* CoNi3Si8 [Pmmm], Sb_{Si} (next to 4 Ni), 1 in 16: PBEsol energy of substitution 2.01 eV
* fluorite-type AuAl2, Zn_{Au}, 1 in 16: PBEsol (remark: doubtful) energy of substitution 1.29 eV
* Ga6PAs5 [P3m1], In substituting for Ga (site 1 of 6), 1 in 18: PET-OMat-S+D3(BJ) (machine-learned potential) energy of substitution 0.25 eV
* WMoSe4 [P-6m2], Bi_{Mo}, under +2.4% of biaxial strain in the (0001) plane, 1 in 4: LAK (remark: doubtful: it includes the strain energy of another functional's geometry) energy of substitution 6.27 eV
* BiRuO3 [R3c], Sn_{Bi}, 1 in 6: PBE energy of substitution -0.28 eV
* Mg17La2 [P63/mmc], Zn substituting for Mg (12-fold site), 1 in 34: PET-OMAD-S (machine-learned potential) energy of substitution -0.12 eV
* Al4P3Sb [P1], S_{P} (site 2 of 3), 1 in 12: r2SCAN+D3(BJ) (remark: doubtful: it includes the strain energy of another functional's geometry) energy of substitution 0.19 eV
* LiMoC2 [R-3m], Bi_{Mo}, 1 in 7: PBEsol energy of substitution 6.74 eV
* fluorite CaF2, O_{F}, 1 in 16: PBEsol energy of substitution 4.60 eV
* LaRuSi [P4/nmm], As substituting for Si, 1 in 8: PET-MAD-S 1.6 (machine-learned potential) energy of substitution -0.35 eV
* PtAu [P-6m2], Hg_{Au}, 1 in 18: PET-OMat-S (machine-learned potential) energy of substitution 0.01 eV
* AgCuIn2Te4 [I-4], Cd substituting for In (site 1 of 2), 1 in 8: PBEsol (remark: doubtful: it includes the strain energy of another functional's geometry) energy of substitution 0.31 eV